Within PBE0-D3(BJ) on r2SCAN+rVV10 geometries, the reaction Na-O + NH3 → Na-NH2 + H-O of one molecule with one Na-O bond in amorphous Na2Si2O5 network (d(Na–O) = 2.2 Å, site selected for a low-lying TS and product, Na attacked (3 O neighbours), O leaving (1 Si + 2 Na, at 87° and 145° to the bond)) (remark: barely checked against measurements; a learned potential made the glass; other bonds change too; probably about 0.2 eV too low, to judge by coupled cluster on molecules; the search is unsure in glasses with a metal) is found to have an ETS − E(lowest state of the molecule beside the bond) of 1.03 eV.
Within HSE06 ΔSCF on r2SCAN+rVV10 geometries, a surface Si atom (bonded to 3 N, and to Cl of the adsorbate; 0.3 Å above the adsorbate-free surface's top heavy atom; one of 2 alike) beside intact adsorbed BCl3 on bare β-Si3N4 (10-10) surface (adsorbed at an areal density of 0.76/nm²) (remark: its lab check passed, but had no case like this; at best metastable, as a reacted form is lower; a bond of the surface opens) is found to have an EB(Si 2p3/2) (adsorbate-free surface E_vac = 0, calibrated to one experimental line) of 108.89 eV and an EB(Si 2p3/2) − EB(substrate Si 2p3/2) of 1.45 eV.
the gas-phase dissociative electron attachment e⁻ + AsCl2(NEt2) → AsCl2⁻ + NEt2 was studied in CCSD(T)//ωB97X-D3(BJ) (remark: not checked against measurements; a ground state's spin is unsure), where its thermochemical onset at 0 K equals 0.84 eV.
Within PBEsol at r2SCAN's lattice, the boron–hydrogen complex (B_In–H_i) in zinc-blende indium phosphide (q = +1, C3v) is found to have a defect bond length d_H-P from a single-k-point calculation in the 64-site supercell of 1.440 Å and a mean bond length d_B–P from the defect B to its 3 nearest P atoms (64-atom host supercell, 1×1×1 k-mesh) of 1.969 Å.
The recoil ejection of Si from the surface of α-cristobalite SiO2(101) with 4.9 F per nm², then modified (O replaced by 2 F: 0.6 per nm²) (kick along the outward normal to the Si atom and not to its ligands, which has 2 Si-O and 2 Si-F bonds to the surface or its ligands and lies 1.00 Å below the highest atom, 1.63 nm² cell at 0 K) was studied in r2SCAN molecular dynamics (remark: not checked against measurements; it's so stretched that it may come apart), where its estimated outward kinetic energy of the ejected SiF2 after a recoil of 25.9 eV equals 6.21 eV and its estimated outward kinetic energy of the ejected SiF after a recoil of 32.47 eV equals 8.06 eV.
A Ti atom (bonded to 4 Br, and to O and 2 Ru of the surface) of intact adsorbed TiBr4 on 0.25 ML O(hcp)/Ru(0001)-(2×2) (adsorbed at an areal density of 0.99/nm²) was studied in r2SCAN+rVV10 (remark: partly dissociated, with a bond stretched by over 18%; at best metastable, as a reacted form is lower; a bond of the surface opens), where its distance from Ti to its nearest bonded Br neighbour equals 2.38 Å, its largest bond length d(Ti–Br) equals 2.86 Å, its bond length between adsorbate Ti and surface O equals 1.82 Å, its smallest r(Ti–Ru) to a substrate atom equals 2.63 Å, its longest adsorbate–surface Ti–Ru bond equals 3.04 Å and its perpendicular height above the outermost heavy atom of the adsorbate-free substrate equals 1.2 Å.
the reaction H2* → 2 H* on Si-terminated TaSi2(10-12) precovered with 11.8 Si per nm² (1.53 nm² cell) was studied in rev-vdW-DF2 (remark: this method missed its lab check on clean surfaces' barriers; the clean surface's value is doubtful; it binds differently on the clean surface), where its TS energy shift, covered minus clean surface, gas-referenced equals 0.03 eV.
A vacancy of Ga in zinc-blende GaP (F-43m) (net spin 2 μB at charge -1 and 1 μB at charge -2) was studied in HISS, where its offset ΔQ of the potential energy curve minima for charge states -1 and -2 equals 2.96 amu^½ Å and its ΔR_max between charge states -1 and -2 equals 0.29 Å.
Zn on Si's site in 4H-SiC (P63mc) (4H polytype, hexagonal (h) Si site, charge -1, 1 unpaired electron, no free-carrier scattering, 1e20 defects/cm³) was studied in r2SCAN + T-matrix and Boltzmann transport (remark: this method missed its lab check on dopants that give free carriers; the defect's scattering is probably a little low; leaves out scattering by the defect's spin or reorientation; rough, as its electronic state depends on the k-points), where its 300 K lattice thermal conductivity k⊥c equals 186 W m⁻¹ K⁻¹ and its lattice thermal conductivity along the c axis at 300 K equals 169 W m⁻¹ K⁻¹.
Within r2SCAN on HSE06 geometries, the magnesium–tantalum complex (Mg_Hf–Ta_Hf) in ordered Hf0.5Zr0.5O2 (Pc) (polar orthorhombic phase, Hf and Zr in alternate (001) planes, charge 0, spin 1/2, about C1 symmetry, nucleus: O with 1 Mg at 2.10 Å, 1 Hf at 2.27 Å and 1 Zr at 2.28 Å, with the most spin) (remark: in a test radical the isotropic part was over 25% off the all-electron value) is found to have a ¹⁷O isotropic hyperfine coupling constant of -96.5 MHz and an anisotropic ¹⁷O hyperfine coupling constant b (A∥ = a + 2b) of -120 MHz.
B on Al's site next to Zr on Al's site in wurtzite AlN (P63mc) (charge 0, spin 1/2, about C1 symmetry, nucleus: Zr with 5 N at 2.08 to 2.77 Å, part of the defect and with the most spin) was studied in DD-PBE0 on HSE06 geometries (remark: hardly checked against measurements for such a metal; much of the isotropic part may be the PAW potential's error; the isotropic part is numerically unsure by about 3 MHz; the orbital term is left out, and may be large; the isotropic part lacks core polarization), where its isotropic ⁹¹Zr HFCC equals 60.5 MHz.
Within HSE06-D3(BJ) on r2SCAN+rVV10 geometries, an isolated H atom on suspended monolayer h-BN with one N monovacancy (faces of the relaxed defect differ, and one is labelled the upper face) (remark: r2SCAN+rVV10 missed the one such barrier measured; only between two bound sites, not for getting free; leaving the opening costs more; partly strain, at r2SCAN+rVV10's lattice constant) is found to have a permeation barrier from above, referenced to the landing site of 1.84 eV and a barrier for passage through the layer for an atom arriving from below, measured from where it lands of 1.84 eV.
the product complex of the gas-phase protolysis WH2Cp2 + CH3SH → WH2(CH3S)Cp + CpH (singlet state) was studied in PW6B95-D3(BJ)//ωB97X-D3(BJ) (remark: not checked against measurements), where its relative enthalpy ΔH at 298 K (isolated reactants taken as zero) equals 20.9 kJ mol⁻¹.
Within HSE06 ΔSCF on r2SCAN+rVV10 geometries, a C atom (in C2H3O2; bonded to 2 O and C) of reacted acetic acid (split into C2H3O2 (on Zn) and H (on O)) on pristine wurtzite ZnO(10-10) (adsorbed at an areal density of 0.75/nm²) (remark: other products may be lower; less sure, as electrons probably drifted into a level that the hole pulls down) is found to have an EB(C 1s) (adsorbate-free surface E_vac = 0, calibrated to one experimental line) of 293.94 eV.
Within RPBE, a Si dangling bond (backed by three C) near the interface of Al2O3 on 4H-SiC(0001) (0.8 Å into the 4H-SiC from interface 1, the Si face, (0001), of 4H-SiC against Al2O3, total charge 0, reaction: Si-H → H in one of that atom's back bonds) (remark: one path at one site in one model; the same calculation in HSE06 missed its lab check) is found to have an energy barrier from the initial state to the transition state of 3.19 eV, a reverse activation energy of 0.13 eV and an EFS − EIS of 3.06 eV.
Within LAK on r2SCAN geometries, a Ga atom (bonded to 4 O and 1 H; to 4 O without the defect; 1.81 Å from the defect) at an O vacancy holding two H (charge +2; as one H on metal and a hydroxyl; the missing O was bonded to 1 In and 2 Ga; nearest metals Ga at 1.8 Å, Ga at 1.9 Å, In at 2.3 Å, Ga at 3.1 Å and Ga at 3.3 Å) in amorphous In-Ga-O with In:Ga = 1:5 (remark: such values missed their lab check; a learned potential made the glass; the sign means little, as η is near 1) is found to have a ⁷¹Ga C_Q of 10.8 MHz.
The magnesium–silicon complex (Mg_Al–Si_Al) in alpha-alumina (q = -1, S = 1/2, approximately C1 symmetry) was studied in DD-PBE0 on HSE06 geometries (remark: this charge is never the stable one), where its total aluminum spin population equals 0.03 electrons, its total magnesium spin population equals 0.00 electrons, its total oxygen spin population equals 0.45 electrons and its total silicon spin population equals 0.52 electrons.
Randomly placed Al atoms on Ni sites in Ni3Al (Pm-3m) (12.0 per 100 lattice sites, or 16% of the Ni sites, begun with parallel moments) was studied in r2SCAN on PBEsol geometries (remark: any ferromagnetism of this host is weak, and may not be real; this functional tends to overestimate metals' moments), where its density of states at the Fermi level equals 0.40 states/(eV atom).
Within one-shot HSE06 on r2SCAN+rVV10 orbitals and geometries, a slab model of the orthorhombic Pca21 Hf0.5Zr0.5O2 (001) surface (free-standing, 6 cation layers) (polar axis c, Hf and Zr in alternate planes, 1×2 cell, with 2 × (OH⁻ added on the positive face and H⁺ added on the negative face), doped with 1 Y for Hf and 1 interstitial H per 53 Å² cell, dopants in the middle layers) (remark: not checked against measurements; sensitive to the arrangement of H; the k-mesh can miss a band edge) is found to have an ionisation energy of the positively polarised face of 7.82 eV, an ionization energy of the negative polar surface of 6.66 eV, a P+ surface electron affinity of 2.73 eV, an Eea (negatively polarised face) of 1.56 eV and a calculated energy band gap (counting any surface states) of 5.10 eV.
Within HSE, the germanium–tantalum complex (Ge_Zr–Ta_Zr) in monoclinic zirconia (P2_1/c) (charge 0, spin 1/2, about C1 symmetry, nucleus: Ta with 7 O at 1.96 to 2.25 Å, part of the defect, 3.89 Å from the atom with the most spin) (remark: this charge is never the stable one) is found to have a N↑ − N↓ in the atom's Voronoi cell of 0.008 electrons and a Nd↑ − Nd↓ in the atom's PAW sphere of 0.008 electrons.
Within HISS, a Ga dangling bond (backed by three N) with added S near the interface of SiO2 on the polar faces of GaN (0.7 Å into the GaN from interface 1, the Ga face, (0001), of GaN against SiO2) (remark: one site in one model; the site was built around H, so may be tight; a lower structure may be missing; the passivant also bonds to other atoms; not checked against measurements) is found to have a passivation reaction energy (negative if exothermic) exchanging atoms with orthorhombic S8 (Fermi level at mid-gap of GaN) of 0.10 eV and a passivation reaction energy (negative if exothermic) from H2S, releasing H2 (Fermi level at mid-gap of GaN) of 0.60 eV.
Within r²SCAN, P21/c HfO2 with 18.8% of the cations replaced by Tb, charge-balanced by O vacancies at 4.69% site concentration (σ = 0, single SQS configuration, Hf26Tb6O61) is found to have an average low-frequency dielectric constant at constant strain of 17.3, a lowest principal clamped static permittivity ε^S of 15.3, an intermediate principal value of the clamped static dielectric tensor of 17.8 and a largest eigenvalue of the static dielectric tensor at fixed strain of 18.8.
O-deficient site (V_O) with 2 F added, close to the a-SiO2/a-InGaZnO4 interface (2.2 Å into the a-InGaZnO4 from interface 2) was studied in HSE (remark: one site in one model; the defect moves or rebonds away from this site; an unsure charge correction; a lower structure may be missing; not checked against measurements), where its binding energy (positive if bound) relative to 2 separate atoms of interstitial F 5.1 Å into the amorphous InGaZnO4, Fermi level at the VBM of amorphous InGaZnO4 equals 2.21 eV and its energy gained by binding 2 separate interstitial F atoms from 5.1 Å into a-InGaZnO4 (positive if bound), EF at the middle of the a-InGaZnO4 band gap equals 2.21 eV.
the reactant complex of the gas-phase oxidative addition Ru(cymene) + HBr → RuH(cymene)Br (triplet; cymene: p-cymene) was studied in PW6B95-D3(BJ)//ωB97X-D3(BJ) (ωB97X-V for some structures) (remark: not checked against measurements), where its relative enthalpy ΔH at 298 K (isolated reactants taken as zero) equals -56.0 kJ mol⁻¹.
gaseous MoF2Cl (name: chlorodifluoromolybdenum) was studied in binary-encounter-Bethe (BEB) theory on G0W0 levels//ωB97X-D3(BJ) (remark: not checked against measurements), where its total electron impact ionisation cross-section at 10 eV equals 0.0241 Å², its total electron impact ionisation cross-section at 12 eV equals 0.311 Å², its total electron impact ionisation cross-section at 15 eV equals 1.20 Å², its total electron impact ionisation cross-section at 20 eV equals 3.41 Å², its total electron impact ionisation cross-section at 30 eV equals 6.60 Å² and its total electron impact ionisation cross-section at 50 eV equals 9.39 Å².
Within GGA-PBEsol, the band of the Ga-O stretch of O bonded to Ga and Si (one mode per cell) at the reacting site after the step O-SiH2(NHtBu)* + H2O → O-SiH2(OH)* + tBuNH2 (earlier: SiH2(NHtBu)2 binds at O-H and loses NHtBu as tBuNH2) on amorphous InGaZnO4 surface carrying 6.9 × 10¹⁴ OH/cm² (1.2 nm² surface cell) (remark: not checked against measurements; one small patch, and a learned potential made the glass; the product may have lower forms) is found to have an IR band intensity per simulation cell (electric field along the surface normal) of 5.5 km/mol.
An ordered alloy with P on 1 of 8 N sites in TiN (Fm-3m) (neutral Ti8N7P cell of symmetry Fm-3m, in tension along [100], other stresses relaxed) was studied in GGA-PBEsol (remark: not checked against measurements; earlier instabilities weren't tested; the pure host has one before its peak), where its theoretical tensile strength, taken at the first true-stress peak equals 31.9 GPa, its engineering strain corresponding to the ideal tensile strength equals 15 % and its ideal tensile strength change (σ_alloy − σ_host)/σ_host equals -4.1 %.
Hf-doped 2H-WS2 (P63/mmc) with 4.17% of W sites substituted (7.7×10²⁰ cm⁻³) (non-SOC calculation, bulk layered phase, ordered array of charge-neutral dopants, undoped lattice constants from r2SCAN+rVV10) was studied in HSE06 on r2SCAN+rVV10 geometries (remark: not checked against measurements), where its separation above the conduction band edge of the valley at 0.25 of the way from K to H, undoped host equals 0.122 eV and its change upon doping in the energy offset from the CBM of the conduction valley at fractional position 0.25 on the path from K to H equals 0.027 eV.
The scandium–fluorine complex (Sc_Ga–F_i) in α-gallium nitride (charge -1, atom: F with 1 Sc at 1.97 Å, 2 Ga at 2.01 Å and 6 N at 2.32 to 2.47 Å, part of the defect) was studied in HSE06 ΔSCF on r2SCAN geometries (remark: such values missed their lab check, which had only other elements), where its F 1s core-level binding energy shift relative to substitutional F on the N site in charge state +2 equals -3.44 eV.
Within ωB97M-V/SMD//B3LYP-D4, intermediate IM2 in the attack of HF on In(OH)2(H2O)-AsH2 (a molecular model of InAs) leading to In–As cleavage in water (4 further explicit waters, etchant at 1 mol/L, a path on which the metal first binds the new group; at this point: with the bond whole and a new group other than water on the metal) is found to have a WBI(In–As_leaving) of 0.45, an IAO charge on the central In atom of 1.48 e, a net atomic charge of the leaving As from IAO population analysis of 0.27 e and a WBI(In–F, new bond) of 0.42.
An In atom (bonded to 6 O; 3.51 Å from the defect) at an O vacancy holding one H (charge -1; as H on metal; the missing O was bonded to 2 In and 1 Ga; nearest metals Ga at 1.9 Å, In at 2.1 Å, In at 2.3 Å, In at 3.2 Å and Ga at 3.3 Å) in amorphous In-Ga-O with In:Ga = 2:1 was studied in r²SCAN (remark: such values missed their lab check, which had only other elements; a learned potential made the glass; metals trap two of the electrons, and in HSE06 such forms are almost never as stable as charge +1), where its ¹¹⁵In quadrupole coupling C_Q (eQV_zz/h) equals 261 MHz and its ηQ equals 0.33.
Within PBEsol + non-self-consistent spin-orbit coupling, a free-standing 0.68 nm thick (111) film of Pt (Fm-3m) (3 atomic layers, with 7.5 H atoms/nm² adsorbed in an ordered layer on the top face, 300 K, current along [10-1]) (remark: not checked against measurements) is found to have a ballistic-limit G/W (chemical potential shift Δμ = -0.2 eV) of 10.6 G₀/nm, a ballistic-limit G/W (chemical potential shift Δμ = -0.1 eV) of 11.0 G₀/nm, a ballistic-limit G/W (chemical potential shift Δμ = +0.1 eV) of 11.5 G₀/nm and a ballistic-limit G/W (chemical potential shift Δμ = +0.2 eV) of 9.57 G₀/nm.